DFT results

Within PBEsol on HSE06 geometries, C-site Cl neighboring Si-site vanadium in 4H-carborundum (4H polytype, charge +1, spin 3/2, on the quasi-cubic site of C and the quasi-cubic site of Si, about Cs symmetry, nucleus: V with 4 C at 1.98 to 2.43 Å and 1 Cl at 2.35 Å, part of the defect and with the most spin) (remark: transition-metal guests' couplings missed their lab check; the orbital term is left out, and may be large) is found to have an isotropic hyperfine constant a_iso of vanadium-51 of -63.0 MHz and a b(⁵¹V) (A∥ = a + 2b) of 23.6 MHz.